* FeB-type hafnium monoboride (Pnma): r2SCAN meta-GGA formation energy from the elements -0.79 eV per atom; vs experimental value: HfB (phase not stated): formation enthalpy = -47 kcal/mol (298 K)
* BaNi2 (P21/m): r²SCAN+rVV10 formation energy from the elements 0.09 eV per atom
* trigonal Sb2 Sr1 Zn2 (P-3m1): r2SCAN meta-GGA formation energy from the elements -0.61 eV per atom
* cubic C18 Dy11 Mn12 (I-43m): r2SCAN meta-GGA formation energy from the elements -0.40 eV per atom
* cubic Be1 Os2 Ti1 (Fm-3m): DFT (PBEsol) formation energy from the elements -0.21 eV per atom
* orthorhombic Rb1 Sb9 Sn1 Sr10 (Iba2): r²SCANh formation energy from the elements -1.15 eV per atom
* Ga2BP3N8 (R3): r2SCAN meta-GGA formation energy from the elements -0.63 eV per atom
* orthorhombic Ge1 O4 Sn1 (Cmmm): r2SCAN meta-GGA formation energy from the elements -1.79 eV per atom
* HgPdTe (Pnma): r2SCAN meta-GGA formation energy from the elements -0.16 eV per atom
* MnFeRh2 (P4/mmm): r2SCAN meta-GGA formation energy from the elements -0.36 eV per atom
* orthorhombic Ge1 S2 Y3 (Immm): r2SCAN meta-GGA formation energy from the elements -1.94 eV per atom
* monoclinic N1 Nb1 O5 Ti2 (P21/c): r2SCAN meta-GGA formation energy from the elements -2.83 eV per atom
* tetragonal Ac1 O4 Pa1 (I41/amd): r2SCAN meta-GGA formation energy from the elements -3.89 eV per atom
* orthorhombic In1 La3 O6 (Cmc21): HSE06 hybrid DFT formation energy from the elements -3.04 eV per atom
* cubic Au3 Lu3 Sb4 (I-43d): r2SCAN meta-GGA formation energy from the elements -0.79 eV per atom
* rhombohedral Al7 Cu4 S16 Ti1 (R-3m): r2SCAN meta-GGA formation energy from the elements -1.02 eV per atom
* tetragonal O6 Rb1 Sb1 U1 (P41): r2SCAN meta-GGA formation energy from the elements -2.46 eV per atom
* hexagonal Cd1 Li2 (P6222): r2SCAN meta-GGA formation energy from the elements -0.18 eV per atom
* Co3BeSi4 (Immm): r2SCAN meta-GGA formation energy from the elements -0.35 eV per atom
* orthorhombic Ba1 O4 Sr1 Zn2 (Amm2): r2SCAN meta-GGA formation energy from the elements -2.28 eV per atom
* trigonal C1 I2 Zr2 (P3m1): r²SCAN+D4 formation energy from the elements -1.04 eV per atom
* tetragonal Al2 Be1 C2 (I-42d): r2SCAN meta-GGA formation energy from the elements -0.24 eV per atom
* tetragonal La6 O26 Sr21 (I4/mmm): r2SCAN meta-GGA formation energy from the elements -2.88 eV per atom
* tetragonal La1 S1 Sn1 (P4/nmm): r²SCAN+rVV10 formation energy from the elements -1.66 eV per atom
* orthorhombic Cu1 La6 Sb2 (Imm2), without spin polarization: r2SCAN meta-GGA formation energy from the elements -0.72 eV per atom
* tetragonal Cu4 Mg1 Nb2 Te8 (I-4m2): r2SCAN meta-GGA formation energy from the elements -0.41 eV per atom
* Cd2SnGe2Te3Se2 (P3m1): r²SCANh formation energy from the elements -0.35 eV per atom
* orthorhombic Bi2 Pb3 Te6 (Cmcm): r²SCAN+rVV10 formation energy from the elements -0.35 eV per atom
* tetragonal chromium difluoride (P42/mnm): r2SCAN meta-GGA formation energy from the elements -2.66 eV per atom; vs experimental value: CrF2 (P21/c): formation enthalpy = -181 kcal/mol (single crystal, 298 K)
* rhombohedral Mg1 Mo1 N4 W1 (R3m): r2SCAN meta-GGA formation energy from the elements -0.78 eV per atom
* Ca2HgSb2 (Cmc21): r²SCAN+rVV10 formation energy from the elements -0.89 eV per atom
* hexagonal Ga5 Si1 Y3 (P-62m): r2SCAN meta-GGA formation energy from the elements -0.77 eV per atom